Computed values

* Sr and Sn co-doped wurtzite GaN (8.33% and 8.33% of cation sites, respectively), stress-free, Ga40Sr4Sn4N48 SQS supercell, one configuration, monodomain: DFT-r2SCAN (remark: not checked against measurements) e33 piezoelectric coefficient 0.72 C/m2, e31 piezoelectric coefficient -0.38 C/m2, e15 piezoelectric coefficient -0.33 C/m2, e31,f -0.61 C/m2